rutile stannic oxide, substitutional Fe impurity at the Sn site (Fe_{Sn}), charge -1, spin 5/2, about D2h symmetry, nucleus: Sn with 6 O at 2.05 to 2.07 Å, 4.76 Å from the atom with the most spin, mean of 4 alike / DD-PBE0 on HSE06 geometries (remark: the isotropic part lacks core polarization) / isotropic ¹¹⁹Sn hyperfine coupling a: 0.61 MHz / axial ¹¹⁹Sn hyperfine coupling b (A∥ = a + 2b): -0.25 MHz